Q: What does HSE06+D3(BJ) give for CdI2-type ZrSe2 (P = 0.5 GPa)?
A: The elastic stiffness coefficient c33 is 70.14 GPa, the elastic stiffness coefficient c44 is 22.21 GPa and the νH is 0.205.

Task: estimate the r2SCAN meta-GGA result for Ba2CaSe2F2 (P-4m2).
Answer: elastic stiffness coefficient c33 67.59 GPa, elastic stiffness coefficient c44 20.79 GPa, νH 0.309, longitudinal sound velocity vl (polycrystalline) 3.960 km/s, speed of sound (shear waves, polycrystal) 2.080 km/s and θD^el 231.1 K